Computed values

[r2SCAN+rVV10] Mo_5/RuO2(110) (clean surface), lowest-energy structure found, unreacted with the surface (remark: this method missed its lab check; a much lower form may have been missed; a larger cell may hold a lower, longer shape; rests on an intact structure that is metastable against reacting with the surface; the slab's magnetism may be an artefact): dissociation energy into adsorbed 3-atom and 2-atom clusters = 0.68 eV
[rev-vdW-DF2] 5-atom Pd cluster on CH3-terminated Si(111), with one CH3 per top-layer Si atom, lowest-energy structure found, unreacted with the surface (remark: the same calculation in r2SCAN+rVV10 missed its lab check; may include a change of the surface itself; a much lower form may have been missed; rests on an intact structure that is metastable against reacting with the surface): dissociation energy into adsorbed 3-atom and 2-atom clusters = 2.46 eV
[RPBE] Mo_5/TiC(100) (clean surface), lowest-energy structure found, unreacted with the surface (remark: the same calculation in r2SCAN+rVV10 missed its lab check; rests on an intact structure that is metastable against reacting with the surface): dissociation energy into adsorbed 3-atom and 2-atom clusters = 2.31 eV
[DFT (PBEsol)] adsorbed iridium cluster of 5 atoms on single-layer WSe2, lowest-energy structure found, unreacted with the surface (remark: the same calculation in r2SCAN+rVV10 missed its lab check; rests on an intact structure that is metastable against reacting with the surface): dissociation energy into adsorbed 3-atom and 2-atom clusters = 4.57 eV
[DFT (PBEsol)] Pd_5 cluster on α-cristobalite SiO2(101) with 4.9 single silanols per nm², lowest-energy structure found, unreacted with the surface (remark: the same calculation in r2SCAN+rVV10 missed its lab check; may include a change of the surface itself; rests on an intact structure that is metastable against reacting with the surface; a cluster changed between flat and heaped in this method; the flat form isn't level): dissociation energy into adsorbed 3-atom and 2-atom clusters = 2.37 eV
[rev-vdW-DF2] adsorbed rhodium cluster of 5 atoms on single-layer MoTe2, lowest-energy structure found, unreacted with the surface (remark: the same calculation in r2SCAN+rVV10 missed its lab check; rests on an intact structure that is metastable against reacting with the surface): dissociation energy into adsorbed 3-atom and 2-atom clusters = 0.68 eV
[RPBE] Ni_5/O-TiN(111) (full O layer on the next N sites), lowest-energy structure found, unreacted with the surface (remark: the same calculation in r2SCAN+rVV10 missed its lab check; rests on an intact structure that is metastable against reacting with the surface; an idealized termination): dissociation energy into adsorbed 3-atom and 2-atom clusters = 2.28 eV
[r2SCAN+rVV10] Ru_5 cluster on clean Si-Co-Si-trilayer-terminated CoSi2(111), lowest-energy structure found, unreacted with the surface (remark: this method missed its lab check; rests on an intact structure that is metastable against reacting with the surface; the flat form isn't level): dissociation energy into adsorbed 3-atom and 2-atom clusters = 0.30 eV